[r2SCAN] CuPN2 (I-42d): electronic permittivity by r2SCAN = 6.01
[r2SCAN] Sr2Bi2O5 (Pnma): electronic permittivity by r2SCAN = 4.13
[r2SCAN] potassium hexafluorotantalate (#132): electronic permittivity by r2SCAN = 2.00
[r2SCAN] SrZn2N2 (P-3m1): electronic permittivity by r2SCAN = 7.13
[r2SCAN] α-gallium oxyhydroxide: electronic permittivity by r2SCAN = 3.48
[r2SCAN] ScAsO4·H2O (#15): electronic permittivity by r2SCAN = 3.11
[r2SCAN] KSbS2 (#15): electronic permittivity by r2SCAN = 5.32
[r2SCAN] Ba2GaNbO6 (#225): electronic permittivity by r2SCAN = 4.70
[r2SCAN] Rb2PbBr2Cl4 (#139): electronic permittivity by r2SCAN = 3.45
[r2SCAN] Na2CdSe2 (#62): electronic permittivity by r2SCAN = 5.12
[r2SCAN] KIrS2 (#166): electronic permittivity by r2SCAN = 7.84
[r2SCAN] LiLuGe2O6 (P-31c): electronic permittivity by r2SCAN = 3.75
[r2SCAN] 2H delafossite YCuO2: electronic permittivity by r2SCAN = 4.64
[r2SCAN] magnesium hexafluorozirconate (#148): electronic permittivity by r2SCAN = 2.12
[r2SCAN] Sr2(HSO4)2(SO4) (#15): electronic permittivity by r2SCAN = 2.45
[r2SCAN] Ba8Hf3Nb4O24 (#164): electronic permittivity by r2SCAN = 4.50
[r2SCAN] NaBiF4 (P3): electronic permittivity by r2SCAN = 2.84
[r2SCAN] NaLiPb2F6 (Fm-3m): electronic permittivity by r2SCAN = 3.47
[r2SCAN] aluminum metaphosphate (#148): electronic permittivity by r2SCAN = 1.99
[r2SCAN] Ca2BeN2 (#72): electronic permittivity by r2SCAN = 5.76
[r2SCAN] KTaWO6 (#46): electronic permittivity by r2SCAN = 4.11
[r2SCAN] zinc-blende CdTe (F-43m): electronic permittivity by r2SCAN = 7.49 [lab value: electronic permittivity 7.2 (zincblende, 300 K)]
[r2SCAN] ThS2O7(SO4) (#5): electronic permittivity by r2SCAN = 2.82
[r2SCAN] Ag2InAlSe4 (#82): electronic permittivity by r2SCAN = 6.99